single W adatom on Cu(100) with 0.25 ML Sn substituted into the top layer | r²SCAN+rVV10 (remark: this method missed its lab check on metal adatoms; the added element's arrangement is assumed; one such structure, met by chance) | adsorption energy relative to the gas-phase atom after incorporation into or restructuring of the surface: -5.570 eV